DFT results

* Sn6SeTe5 in P2/m, no. 10: r2SCAN mean distance from the Sn site to its 6 nearest neighbours 3.157 Å